According to r²SCAN, Ta<sub>2</sub>NbVC<sub>4</sub> in #187 (1 + 1 superlattice) (remark: doubtful: it includes the strain energy of another functional's geometry) has a formation energy per atom of -0.24 eV/atom.